MnNi₃Co₂ intermetallic (Amm2, no. 38); MEAM (force field); volume: 11.2 Å³ per atom
W4S6TeSe (P1); PET-OMat-S+D3(BJ) (machine-learned potential); volume: 18.9 Å³ per atom
ordered Ti₀.₅Zr₀.₅O₂ (C2/m, no. 12), -3% [001] uniaxial strain; GGA-PBEsol (remark: doubtful); CBM effective mass: 3.85 m0
NbNi2Sn (Fm-3m); r²SCAN; elastic stiffness c44: 83.26 GPa; Poisson's ratio (Voigt–Reuss–Hill average): 0.380; polycrystalline P-wave velocity: 5.199 km s⁻¹; transverse sound velocity vt of the polycrystalline aggregate: 2.289 km s⁻¹; Debye temperature from elastic constants: 315.3 K; vs experiment: Debye temperature 206 K (Heusler)